Computed values

GaN: GaN with 2 Mg added, and 2 Ga and 1 N removed, in charge state −1, structure dc93dd was studied in PBEsol, where its energy from the start equals -0.54 eV.
Within PBEsol, In2O3: In2O3 with 4 F added and 1 O removed, in charge state −1, structure 62d910 is found to have an energy from the start of 0.16 eV.
Si: the Si(001) surface with 1 N and 3 O added, structure 7838c1 was studied in PBEsol, where its energy from the start equals -0.50 eV.
Within PBEsol, Ge: germanium with 2 O added and 1 Ge removed, in charge state −2, structure 1ddaf1 is found to have an energy from the start of -0.01 eV.
HfO2: monoclinic HfO2 with 2 F and 1 N added, and 2 O removed, in charge state −1, structure 77924c was studied in PBEsol, where its energy from the start equals -0.37 eV.
Within PBEsol, MoSe2: monolayer MoSe2 with 1 F, 1 Mo and 1 O added, and 1 Se removed, structure 80d7d1 is found to have an energy from the start of -5.99 eV.
Within PBEsol, SiO2: α-quartz with 2 H added, structure 4410c3 is found to have an energy from the start of -1.53 eV.
AlN: AlN with 1 C, 1 Sc and 3 H added, and 1 Al removed, structure ff4498 was studied in PBEsol, where its energy from the start equals -4.02 eV.